Simulation summary

At the LDA level, neutral N at an interstitial site in Zr₄InTe₈ in R3̄m (26-atom cell) shows a D(E) averaged from about 0.4 eV below to about 0.4 eV above E_F of 0.350 states/eV per atom. According to r²SCAN, a neutral Zn interstitial in Cd5ZnS2Te4 in Pm (24-atom cell) has a computed width of the largest electronic gap close to E_F of 0.549 eV. According to PBEsol+DMFT, a (110)-oriented RhCo surface in P4mm (3.7 Å film) has a maximum long-time d-shell magnetic moment in the paramagnetic phase of 1.450 Bohr magnetons, a largest equal-time local magnetic moment of any d shell of 1.867 Bohr magnetons and a quasiparticle mass enhancement 1/Z of 3.569. According to PET-OMat-S (machine-learned potential), a substitutional Zn impurity at the Mg site in MgCu4Sn-type MgLaNi₄ (1 in 4) has a substitution energy E_sub of 0.1 eV.